Al vacancy migration along the Σ3 [1-10](111) symmetric tilt GB of RuAl (CsCl structure) / RPBE (remark: not checked against measurements; not relaxed in its magnetic state) / excess migration barrier over bulk for the easiest direction -0.51 eV / migration barrier in the easiest direction minus the bulk's, plus the segregation energy -1.66 eV
diffusion of the Co vacancy along the coincidence interface of B20 CoSi(001) with N-terminated TiN(111), matched at 6:15 surface cells, rotated by 0°, TiN strained by 1.5% and -2.4% / PBEsol (remark: the same calculation in r2SCAN missed its lab check; an idealized interface; not relaxed in its magnetic state; the saddle's electronic state is unsure; the interface was relaxed in a higher electronic state) / excess migration barrier over bulk for the easiest direction -1.27 eV / migration barrier in the easiest direction minus the bulk's, plus the segregation energy -2.09 eV
diffusion of the Al self-interstitial along the coincidence interface of NiAl(110) with two sheets of graphene, commensurate 9:20 surface cells, θ = 30°, ε(graphene) = 0.8%, -1.2% / rev-vdW-DF2 (remark: the same calculation in r2SCAN missed its lab check; an idealized interface; the defect's lowest form includes an antisite, and might come apart) / excess migration barrier over bulk for the easiest direction 0.38 eV / migration barrier in the easiest direction minus the bulk's, plus the segregation energy -3.94 eV
diffusion of the Si self-interstitial along the Σ9 (221)[1-10] symmetric tilt grain boundary in fluorite CoSi2 / r2SCAN (remark: not checked against measurements; a path might leave an antisite behind; the defect's lowest form includes an antisite, and might come apart) / excess migration barrier over bulk for the easiest direction -2.30 eV / migration barrier in the easiest direction minus the bulk's, plus the segregation energy -2.72 eV
diffusion of the Ni self-interstitial along the coincidence interface of Si-terminated NiSi2(111) with Si-terminated 3C-SiC(111), periodic interface cell with 9:13 surface cells, 13.9° between the lattices, SiC strain 2.9% × 2.9% / RPBE (remark: the same calculation in r2SCAN missed its lab check; an idealized interface; the defect's lowest form includes an antisite, and might come apart; a path might leave an antisite behind) / excess migration barrier over bulk for the easiest direction 0.69 eV / migration barrier in the easiest direction minus the bulk's, plus the segregation energy -0.85 eV
diffusion of the Sc self-interstitial along the Σ11 (113)[1-10] symmetric tilt grain boundary in L12 Al3Sc / PBEsol (remark: not checked against measurements; a path might leave an antisite behind; may depend on the cell's width; the defect's lowest form includes an antisite, and might come apart) / excess migration barrier over bulk for the easiest direction 0.83 eV / migration barrier in the easiest direction minus the bulk's, plus the segregation energy -1.24 eV
diffusion of the Al interstitial or interstitialcy along the Σ5 (001) twist grain boundary in diamond-cubic Si, Q = +1 / DD-PBE0 (remark: not checked against measurements; no finite-size charge correction; not relaxed in its magnetic state) / excess migration barrier over bulk for the easiest direction 0.27 eV